DFT results

SnGaBa$_3$H$_5$ (No. 160) by r2SCAN → calculated bandgap 0.70 eV
NpNa$_2$O$_4$ (No. 65) by r2SCAN → ΔH$_f$ -2.63 eV atom⁻¹ [observed: NpNa2O4 (β): formation enthalpy -1748.5 kJ/mol (298.15 K)]
IrTl$_2$Cs$_2$O$_4$ (No. 12) by r2SCAN+rVV10 → maximum magnetic moment on an individual atom 1.13 Bohr magnetons, μ_0M_s 0.00 T, energy advantage of parallel spin alignment over the best alternative arrangement -25 meV per magnetic atom
B11 ZrAg (P4/nmm) by r2SCAN → magnetic moment per atom 0.00 μ_B/atom
NiCuO$_2$ (No. 141) by r2SCAN+U → ΔH$_f$ -0.92 eV atom⁻¹
RbZr3I4Br2 (P-1) by r2SCAN+D3 → magnetic moment per atom 0.00 μ_B/atom
La$_2$NaCsO$_4$ (No. 6) by HSE06 → calculated bandgap 4.15 eV
Ga$_8$CoMo (No. 221) by r2SCAN → calculated bandgap 0.00 eV